First-principles data

Calculations on Sc3Hf2N in R-3m with DFT-r2SCAN yield a heat of formation of -0.71 eV per atom. With r²SCAN+U, we obtain for Ba$_{16}$LaCu$_7$PaTe$_7$O$_{48}$ in Cmmm (remark: the magnetic order is undecided) a magnetization M of 0.01 Bohr magnetons per atom. Calculations on Sr$_2$Nb$_2$SiO$_7$ in Pca2$_1$ with DFT-HSE06 yield a theoretical bandgap of 1.98 eV. Calculations on LiIn$_2$Al$_2$As$_3$Te$_2$ in I$\bar{4}$m2 with r²SCAN+rVV10 yield a cell volume per atom of 27.4 Å³ per atom. With the study of doping limits (r²SCAN+rVV10, against HSE06's band edges), we obtain for CsDySeS in R3m a p-type doping limit relative to the valence band maximum of -0.37 eV, an n-type Fermi-level pinning position below the conduction band edge of -0.86 eV and a max(n-type doping limit below CBM, p-type doping limit above VBM) of -0.37 eV. Calculations on the Tl$_2$Cu$_5$Te$_5$ (010) surface in Cmcm (slab: large) with DFT-r2SCAN yield a r²SCAN adsorption energy of H of 0.71 eV. With DFT-HSE06, we obtain for TlInCl2 in P213 a theoretical bandgap of 2.20 eV. With DFT-r2SCAN, we obtain for a dilute Cu solute in β-niobium subnitride in P$\bar{3}$1m a solution energy of Cu of 2.16 eV, an enthalpy of solution of Cu at saturation of 2.16 eV, a ΔV per Cu atom of -2.2 Å³ and a ΔH$_{sol}$(saturation) − ΔH$_{sol}$(elemental reference) of 0.00 eV. With r²SCAN+rVV10, we obtain for Rb$_2$BeSiTe$_2$Se$_2$ in C2/c a heat of formation of -0.91 eV per atom. Calculations on the CrW$_2$N$_3$ (111) surface in Cmcm with DFT-r2SCAN yield a surface energy σ of 1.99 J/m2. With DFT-r2SCAN, we obtain for Tc2P in Pnma a heat of formation of -0.48 eV per atom. With DFT-r2SCAN, we obtain for ZrCuSiAs-type LaZnAsO a magnetization M of 0.00 Bohr magnetons per atom.